Calculated properties

Calculations on ordered CoSi0.5Ge0.5 in C2/m (2 + 2 superlattice) with DFT-PBEsol yield a theoretical band gap of 0.00 eV.